formula  space group  case  functional  remark  result
Hf3Zr3FeBi2  P31m  titanium-for-zirconium substitution (Ti_Zr), 1/9 substitution  r²SCAN+SOC  -  density of states within about 0.4 eV of the Fermi energy 0.758 states/eV per atom
ZnCdHg2Te4  P-42m  -  vdW-DF-C09  doubtful: the gap is so narrow that the bands may be crossed or inverted  theoretical bandgap energy 0.14 eV
KBiSTe  R3m  (11-20) surface, 6.4 Å film  HSE06  -  EA 3.11 eV
TiTa2Ru5Al2  P4/mmm  (110) surface, 8.7 Å film  PBEsol  -  specific surface energy 2.64 J/m^2
La3Te2S  P-3m1  neutral missing lanthanum atom (V_La) (next to 6 Te), 24-atom supercell, referenced to the pure elements  vdW-DF-C09  doubtful: it includes the strain energy of another functional's geometry  defect formation energy 1.74 eV
Hf6Fe5Ni  Immm  neutral Hf-on-Fe antisite (site 2 of 3), 24-atom cell, from the pure elements  SevenNet-0 (machine-learned potential)  doubtful: it relaxed to a cell whose proportions differ from the given one's by over 8%  defect formation energy 2.02 eV
TbCuAs2  P4/nmm  -  PBEsol  -  density of states within about 0.4 eV of the Fermi energy 1.754 states/eV per atom; spin polarization near the Fermi level -85.40 %; largest on-site spin moment 5.910 μ_B
Sr4As2Te  I4_1/amd  neutral tellurium-on-arsenic antisite defect (Te_As), 28-atom supercell, referenced to the pure elements  mBEEF  doubtful: it includes the strain energy of another functional's geometry  defect formation energy 0.11 eV
HfCo4Zn8  C2/m  neutral missing zinc atom (V_Zn) (14-fold site), 26-atom host supercell  PBEsol+DMFT  -  largest local d moment surviving at long times in the paramagnet 0.554 μ_B; largest equal-time local magnetic moment of any d shell 1.434 μ_B
TiRh4ZnInGa  I-4m2  -  SG4  doubtful: it includes the strain energy of another functional's geometry  E_f -0.66 eV atom⁻¹
B2NP  P-4m2  -  HSE06  -  theoretical widest band gap in the vicinity of the Fermi level 2.075 eV; theoretical energy of the lowest unoccupied state relative to the highest occupied state 2.075 eV
Sc3Ru3Ge2Si  P-62m  neutral silicon-on-ruthenium antisite defect (Si_Ru), 27-atom host supercell  HSE06  -  density of states within about 0.4 eV of the Fermi energy 0.264 states/eV per atom
Bi2AsTe  R-3m  neutral arsenic-on-bismuth antisite defect (As_Bi), 32-atom host supercell  r2SCAN  doubtful: the cell, or its vacuum, may be too small for this result  largest host-atom relaxation distance 0.573 Å
In2AlPAs2  I-4m2  (100) surface, d_slab = 8.3 Å  SCAN+rVV10  doubtful: it includes the strain energy of another functional's geometry  specific surface energy 0.79 J/m^2
Co3Pt2Pd2Ni  P-4m2  copper-for-palladium substitution (Cu_Pd), 1/8 substitution  r²SCAN+rVV10  -  substitution energy E_sub 0.26 eV
ordered Hf0.5Zr0.5N  Pmmn  neutral missing zirconium atom (V_Zr), 32-atom host supercell  r2SCAN  -  average outward displacement of the defect's nearest neighbors 0.096 Å; largest host-atom relaxation distance 0.107 Å